| Compound | Case | Functional | Remark | log10 of the molecular desorption rate constant in s⁻¹ at 150 °C | log10 of the molecular desorption rate constant in s⁻¹ at 250 °C | log10 of the molecular desorption rate constant in s⁻¹ at 350 °C |
|---|---|---|---|---|---|---|
| amorphous HfO₂ surface bearing 6.7 OH groups per nm² | trichloro(cyclopentadienyl)hafnium adsorbed on a full inhibitor layer of aniline (bound by aniline + OH* → C6H6N* + H2O; 4.2 per nm²), slab cell with a surface area of 1.19 nm² | transition-state theory on optB88-vdW//r2SCAN+rVV10 | not checked against measurements; one patch of a glass that a learned potential made; with estimated vibrations | 10.1 | 11.6 | 12.6 |